When the reaction Ir(C2H4)2(Cp)* → Ir(C2H4)2* + (Cp)* on Ir(211) precovered with 7.7 O per nm² (1.82 nm² cell) is calculated with r²SCAN+rVV10//rev-vdW-DF2 (remark: the same calculation in rev-vdW-DF2 missed its lab check on clean surfaces' barriers; the barrier may be too high, as the path starts above the reactants' lowest state; a lower path may have been missed; any barrier to entering the layer is left out; DFT didn't follow the whole path), the energy of the transition state relative to the gas-phase reactant is -1.06 eV.
When MoO₂I₂* dissociation to MoOI₂* + O* on Al/Mo(321) with 5.4 Al atoms/nm² (1.11 nm² cell) is calculated with r²SCAN+rVV10//rev-vdW-DF2 (remark: the same calculation in rev-vdW-DF2 missed its lab check on clean surfaces' barriers), the energy of the transition state relative to the gas-phase reactant is -5.92 eV and the energy of the transition state less that on the clean surface, both relative to the gas is 1.71 eV.
We ran RPBE//rev-vdW-DF2 on CH₃OH* → CH₂OH* + H* on Ru(10-15) precovered with 5.9 C₂H₅/nm² (1.35 nm² cell) (remark: the layer has a lower arrangement that the search missed; the barrier may be too high, as the path starts above the reactants' lowest state; the layer rearranges into a higher form than its reference, and a lower one may exist; the search may have missed a lower arrangement of the layer) and found that its energy of the transition state relative to the gas-phase reactant is 2.15 eV and its energy of the transition state less that on the clean surface, both relative to the gas is 1.92 eV.
We ran rev-vdW-DF2 on the breakup of surface-bound HCOOH into adsorbed HCO and OH fragments on the (211) face of rhodium already carrying 2.8 CH₂CHCH₂ per square nanometer (1.07 nm² cell) (remark: this method missed its lab check on clean surfaces' barriers; the layer rearranges into a higher form than its reference, and a lower one may exist; any barrier to entering the layer is left out) and found that its energy of the transition state relative to the gas-phase reactant is -0.05 eV.